DFT results

According to LAK ΔSCF on r2SCAN geometries, a Ga atom (neighbours O at 1.83, 1.93, 2.10 and 2.13 Å; H at 1.63 Å; nearest metal Zn at 2.79 Å; 1.63 Å from the defect) at an O vacancy holding two H (charge 0; as two H on metals; the missing O was bonded to 2 In, 1 Ga and 1 Zn; nearest metals Ga at 1.7 Å, Zn at 2.1 Å, In at 2.5 Å, In at 2.8 Å and Ga at 2.9 Å) in low-density amorphous InGaZnO4 (5.53 g/cm³) (remark: not checked against measurements; a learned potential made the glass) has a Ga 2p core-level shift (CLS) from the mean Ga binding energy in the pristine film of -0.16 eV.